Task: estimate the r2SCAN result for BaSnV2O8 (P-3) (at 300 K).
Answer: frequency at 50% cumulative lattice thermal conductivity 82 cm-1 and frequency at 90% cumulative lattice thermal conductivity 346 cm-1

Task: estimate the r2SCAN+U result for MgNiGa4O8 (R3m) (remark: without LO-TO splitting).
Answer: highest optical phonon frequency at Γ 717 cm-1

Q: What does HSE06 + spin-orbit coupling give for hole transport in Al2O3 (C2/m)?
A: The Seebeck coefficient (1e+18 cm⁻³ doping, 900 K) is 768 uV/K, the Seebeck coefficient (1e+19 cm⁻³ doping, 900 K) is 570 uV/K, the Seebeck coefficient (1e+20 cm⁻³ doping, 900 K) is 372 uV/K and the Seebeck coefficient (1e+21 cm⁻³ doping, 900 K) is 179 uV/K.

Task: estimate the r2SCAN result for ZrGeO4 (I41/a) (at T = 600 K).
Answer: 3rd-order/2nd-order force ratio in percent for thermal displacements with classical statistics 18, percent 4-phonon contribution to τ⁻¹ of heat-carrying phonons 4 and 100 × κ_C/(κ_P + κ_C) 10